Density: calculated and measured

BiF5 (I4/m). Calculations give 5.62 g/cm³ with r2SCAN meta-GGA, 5.81 g/cm³ with r2SCAN+D4, 4.6 g/cm³ with HSE06 hybrid DFT, 5.99 g/cm³ with r2SCAN+rVV10, 5.228 g/cm³ with PBE+D3(BJ) and 5.44 g/cm³ with rev-vdW-DF2. In the lab it is 5400 kg/m³, or 5.4 g/cm³ (298 K) and 5.55 g/cm³ (298 K).

CaC2 (I4/mmm). Calculations give 2.23 g/cm³ with r2SCAN meta-GGA, 2.293 g/cm³ with GGA-PBEsol and 2.26 g/cm³ with r2SCAN+rVV10. In the lab it is 2.22 g/cm³ (C11 tetragonal) and 2.2 g/cm³ (298 K).

PuP (Fm-3m). Calculations give 9.74 g/cm³ with r2SCAN meta-GGA and 10.56 g/cm³ with GGA-PBEsol. Experiment gives 9.87 g/cm³ (fcc).

NiSe (R3m). Calculations give 7.202 g/cm³ with rev-vdW-DF2, 7.15 g/cm³ with r2SCAN meta-GGA, 7.09 g/cm³ with GGA-PBE, 7.458 g/cm³ with GGA-PBEsol and 7.26 g/cm³ with r2SCAN+rVV10. Measurements give 7.23 g/cm³ (mäkinenite) and 7.114 g/cm³ (γ, millerite type, powder, X-ray).

K2Mn2(SO4)3 (P213). Calculations give 3.11 g/cm³ with r2SCAN+U+rVV10 and 3.03 g/cm³ with r2SCAN+U. Measurements give 3.02 g/cm³ (manganolangbeinite, specific gravity) and 3.017 g/cm³ (langbeinite type, 289 K, flotation).

AcOCl (P4/nmm). Calculations give 7.17 g/cm³ with HSE06 hybrid DFT, 7.26 g/cm³ with r2SCAN+rVV10, 7.14 g/cm³ with r2SCAN meta-GGA, 7.25 g/cm³ with rev-vdW-DF2 and 7.41 g/cm³ with GGA-PBEsol. Experiment gives 7.23 g/cm³ (tetragonal).

KBC4N4 (I41/a). Calculations give 1.48 g/cm³ with r2SCAN meta-GGA and 1.55 g/cm³ with r2SCAN+rVV10. Experiment gives 1.479 g/cm³ (tetragonal, calculated from X-ray cell).

SeOBr2 (P21). Calculations give 3.71 g/cm³ with r2SCAN+D4. Measurements give 3.5 g/cm³ (monoclinic).

orthorhombic Y2W3O12 (Pbcn). Calculations give 4.27 g/cm³ with r2SCAN meta-GGA, 4.38 g/cm³ with r2SCAN+rVV10, 4.26 g/cm³ with r2SCAN+U and 4.24 g/cm³ with HSE06 hybrid DFT. Experiment gives 4.4 g/cm³.

Ca2Fe(PO4)2·4H2O (P-1). Calculations give 2.83 g/cm³ with r2SCAN+U. In the lab it is 2.81 g/cm³ (anapaite).

Na3BeAlSi2O8 (P21212). Calculations give 2.69 g/cm³ with r2SCAN meta-GGA. Measurements give 2.4 g/cm³ (orthorhombic, single crystal, measured density).

tetragonal Er2Ge2O7. Calculations give 7 g/cm³ with r2SCAN meta-GGA. In the lab it is 6.99 g/cm³ (directly measured density).